At the HSE06 level, scandium substituting for aluminum in α-aluminum(III) oxide (charge +1, spin 1/2, about C1 symmetry, nucleus: Al with 6 O at 1.84 to 1.97 Å, 1.92 Å from the atom with the most spin) (remark: the isotropic part lacks core polarization) shows a ²⁷Al Fermi contact coupling A_iso of -14.0 MHz and a b(²⁷Al) = (A∥ − A_iso)/2 of 0.91 MHz. At the DD-PBE0 on HSE06 geometries level, a pair made of calcium substituting for aluminum and zinc substituting for aluminum in 2H-aluminium nitride (charge +1, spin 3/2, about Cs symmetry, nucleus: Al with 4 N at 1.86 to 1.89 Å, 3.97 Å from the atom with the most spin, mean of 2 alike) (remark: a state with opposed spins is lower; the ground state is unsure; the isotropic part lacks core polarization) shows a ²⁷Al Fermi contact coupling A_iso of -8.29 MHz and a b(²⁷Al) = (A∥ − A_iso)/2 of 0.26 MHz.